Calculated properties

SnHfSe$_3$ (space group P2$_1$/m), 2D form, 2-layer stack by r2SCAN+rVV10 => cleavage energy E$_{cl}$ 0.28 J/m²
MgMoF6 (space group C2/m), sheet, 1 layer by HSE06+D3 => cleavage energy E$_{cl}$ 0.22 J/m²
SiP (space group R$\bar{3}$m), 2D form, 2-layer stack by vdW-DF2 => cleavage energy E$_{cl}$ 0.35 J/m²
CdI$_2$ (space group P$\bar{3}$m1), 2D form, 4-layer stack by HSE06+D3 => cleavage energy E$_{cl}$ 0.14 J/m²
CuC$_4$NH$_3$I (space group P$\bar{1}$), 2D form, number of layers: 1 by rev-vdW-DF2 => cleavage energy E$_{cl}$ 0.25 J/m²
PbClI (space group P3m1), sheet, 2 layers by rev-vdW-DF2 => cleavage energy E$_{cl}$ 0.19 J/m²
W$_2$Mo$_3$Se$_{10}$ (space group Cm), 2D form, number of layers: 1 by rVV10 => cleavage energy E$_{cl}$ 0.46 J/m²
SnHgSe$_2$ (space group R3m), 2D form, 3-layer stack by LDA => cleavage energy E$_{cl}$ 0.34 J/m²
YGaI4 (space group C2/m), sheet, 1 layer by rVV10 => cleavage energy E$_{cl}$ 0.24 J/m²
CdSnSCl2 (space group Cmcm), sheet, 2 layers by r2SCAN+rVV10 => cleavage energy E$_{cl}$ 0.42 J/m²
WReS4 (space group P-1), sheet, 2 layers by r2SCAN+D3(BJ) => cleavage energy E$_{cl}$ 0.44 J/m²
SnPt$_3$S$_8$ (space group P2/m), 2D form, 2-layer stack by HSE06+D3 => cleavage energy E$_{cl}$ 0.30 J/m²
CdGeBr$_4$ (space group C2/m), 2D form, number of layers: 1 by r2SCAN+rVV10 => cleavage energy E$_{cl}$ 0.19 J/m²
Mo$_2$SSe$_2$Te (space group Cm), 2D form, 3-layer stack by HSE06+D3 => cleavage energy E$_{cl}$ 0.37 J/m²
WReS$_2$Se$_2$ (space group Cm), 2D form, 2-layer stack by LDA => cleavage energy E$_{cl}$ 0.23 J/m²
InSbSe3 (space group P3m1), sheet, 1 layer by HSE06+D3 => cleavage energy E$_{cl}$ 0.23 J/m²
TaSn$_3$S$_8$ (space group C2/m), 2D form, number of layers: 1 by r2SCAN+D3(BJ) => cleavage energy E$_{cl}$ 0.30 J/m²
InSbS3 (space group C2/m), sheet, 2 layers by r2SCAN+D3(BJ) => cleavage energy E$_{cl}$ 0.29 J/m²
In$_2$PbF$_4$ (space group I4/mmm), 2D form, 4-layer stack by rVV10 => cleavage energy E$_{cl}$ 0.46 J/m²
TlCuSe (space group P4/nmm), 2D form, 2-layer stack by rev-vdW-DF2 => cleavage energy E$_{cl}$ 0.38 J/m²
SiSTe (space group P2$_1$/c), 2D form, 2-layer stack by HSE06+D3 => cleavage energy E$_{cl}$ 0.15 J/m²
PtSn$_2$V$_2$Se$_{10}$ (space group Cm), 2D form, 2-layer stack by rVV10 (remark: not the ground state; doubtful) => cleavage energy E$_{cl}$ 0.44 J/m²
BiSb$_3$S$_3$Te$_3$ (space group Pm), 2D form, number of layers: 1 by rVV10 => cleavage energy E$_{cl}$ 0.38 J/m²
Bi$_2$Sb$_2$S$_3$Te$_3$ (space group Pm), 2D form, number of layers: 1 by PET-OMat-S+D3(BJ) (machine-learned potential) => cleavage energy E$_{cl}$ 0.34 J/m²